Calculated properties

crystal; case; theory; remark; result
B-doped wurtzite GaN with B on 4.17% of cation sites; (0001) film at -2% biaxial strain, one quasi-random Ga46B2N48 cell; r2SCAN+rVV10; -; "effective coordination number around Ga 4.0; average length of bonds to Ga 1.922 Å; effective coordination number around B 4.0; average length of bonds to B 1.637 Å; effective coordination number around N 3.8; average length of bonds to N 1.897 Å"
wurtzite-type GaN; stress-free; r2SCAN+rVV10; -; "effective coordination number around Ga 4.0; average length of bonds to Ga 1.944 Å; effective coordination number around N 4.0; average length of bonds to N 1.944 Å"
wurtzite GaN with Ca on 16.7% of the cation sites and Hf on 16.7% of the cation sites; stress-free, one quasi-random Ga32Ca8Hf8N48 cell; r2SCAN+rVV10; -; "effective coordination number around Ga 3.9; average length of bonds to Ga 1.962 Å; effective coordination number around Ca 4.0; average length of bonds to Ca 2.287 Å; effective coordination number around Hf 4.0; average length of bonds to Hf 2.048 Å"
polar orthorhombic (Pca21) ZrO2 with Ga on 6.25% of the cation sites and F on 3.12% of the anion sites; stress-free, one quasi-random Zr30Ga2O62F2 cell; r2SCAN+rVV10; -; "effective coordination number around Ga 4.6; average length of bonds to Ga 1.958 Å; effective coordination number around Zr 6.6; average length of bonds to Zr 2.140 Å; effective coordination number around O 3.3; average length of bonds to O 2.128 Å"
(Ga, Ta) co-doped anatase TiO2 (2 Ga_Ti + 2 Ta_Ti in 8 f.u.); lowest arrangement found, stress-free, space group C2/m; r2SCAN+rVV10; not checked against measurements; "effective number of nearest neighbors around Ga 5.9; maximum deviation of gallium from its ideal crystallographic position 0.03 Å; mean Ta–X distance (X = bonded atom) 1.971 Å; minimum first-shell bond length R_min of Ta 1.917 Å; effective number of nearest neighbors around Ta 5.9; maximum deviation of tantalum from its ideal crystallographic position 0.06 Å"
Hf0.5Zr0.5O2:Ga,F (P21/c monoclinic) with 3.12% cation-site Ga and 1.56% anion-site F; stress-free, one quasi-random Zr16Hf15GaO63F cell; r2SCAN+rVV10; -; "effective coordination number around Ga 5.4; average length of bonds to Ga 1.995 Å; effective coordination number around Hf 6.7; average length of bonds to Hf 2.126 Å; effective coordination number around Zr 6.7; average length of bonds to Zr 2.138 Å"
Mg/Ta co-doped rocksalt GaN with 33.3% Mg and 16.7% Ta on the cation sites; stress-free, one quasi-random Ga24Mg16Ta8N48 cell; r2SCAN+rVV10; -; "effective coordination number around Ga 5.6; average length of bonds to Ga 2.111 Å; effective coordination number around Ta 5.6; average length of bonds to Ta 2.080 Å; effective coordination number around Mg 5.9; average length of bonds to Mg 2.193 Å"
sphalerite-type GaN with B occupying 25% of the cation sublattice; stress-free, one quasi-random Ga36B12N48 cell; r2SCAN+rVV10; -; "effective coordination number around Ga 4.0; average length of bonds to Ga 1.925 Å; effective coordination number around B 3.8; average length of bonds to B 1.630 Å; effective coordination number around N 3.2; average length of bonds to N 1.789 Å"